Computed values

When Ga2Al2N3P (space group Cm) (+2% uniaxial strain along [001]) is calculated with MS2, the average DOS within approximately ±0.2 eV of the Fermi level is 0.034 states/eV per atom.

We ran LDA on RuMo5Cu2 (space group P-6m2) (remark: doubtful: it includes the strain energy of another functional's geometry) and found that its formation energy per atom is 0.41 eV/atom.